{"formula": "the gas-phase oxygen transfer Mo(CH2CHCHCH2)2 + N2O → MoO(CH2CHCHCH2)2 + N2", "xc": "ωB97X-D3(BJ)", "newly formed Mo–O bond distance in product 1 [Å]": 1.65, "Mo-O Mayer BO (bond formed, product 1)": 2.05, "Hirshfeld charge of Mo in the first product [e]": 0.65}
{"formula": "α-quartz SiO₂", "sg": "P3₂21", "case": "C-on-Si substitution adjacent to a Ge-on-Si substitution, net spin 0 μB at charge 0 and 1 μB at charge -1", "xc": "r2SCAN", "remark": "one charge is never the lowest (negative U); one vibration describes it poorly; from an extrapolated curve; such values missed their lab check", "Huang–Rhys factor S for relaxation in charge state -1 from the geometry of charge state 0": 80}